Calculated properties

Compound & Symmetry & Case & Functional & Remark & Result \\
\hline
RbNaSe & F-43m & - & SCAN & without LO-TO splitting & highest zone-center phonon frequency 122 cm-1 \\
chromium aluminum tin carbide Cr₄AlSnC₂ & P6̄m2 & -1.2% biaxial strain in the (0001) plane & DFT (PBEsol) & - & strain normal to the (0001) plane 0.834 % \\
ordered Mg₀.₅Zn₀.₅O & P4̄m2 & +2.4% biaxial strain in the (100) plane, other dimensions held & rigid-ion Morse (force field) & - & lowest optical phonon at the zone centre (negative if imaginary) 194.8 cm⁻¹ \\
Ni-Au-Pb compound Ni₂AuPb & Fm3̄m & - & MACE-MPA-0 (machine-learned potential) & - & lowest optical phonon at the zone centre (negative if imaginary) 95.49 cm⁻¹ \\